Simulation summary

1. trigonal SbAl₄BAs₆ [P3m1]: OFR2 formation enthalpy -0.16 eV/atom
2. trigonal TiSnPtS₆ [P3̄1c]: r²SCAN+rVV10 calculated bandgap energy 0.82 eV
3. trigonal Ba₂CaScTi₂O₉ [P3̄m1]: DFT-PBEsol average DOS within approximately ±0.4 eV of the Fermi level 0.485 states/eV per atom
4. tetragonal Fe₂AgSe₂ [I4/mmm]: revTPSS volume per atom 16.8 Å³/atom